We ran HISS on a regular Si atom (as a self-trapping site) near the interface of HfO2/nitrided SiO2 on Si(001) (1.1 Å into the amorphous SiO2 from interface 3, the second interface of SiO2 with HfO2, at a site bonded to 2 N + 2 O) (remark: one site in one model; shallow levels aren't counted) and found that its stable defect charge state q from VBM to CBM of Si is 0.00 e.